Computed values

(101) crystal face of the non-centrosymmetric orthorhombic Pca2_1 polymorph of HfO$_2$, polar axis c, with water at a chemical potential of -1.5 eV from a free molecule's energy at 0 K, lowest termination found, mean of both sides, with H⁺ taken off on the polarization's positive face and H⁺ added on its negative one
functional: r2SCAN+rVV10
remark: this method missed its lab check
surface energy: 1.69 J/m²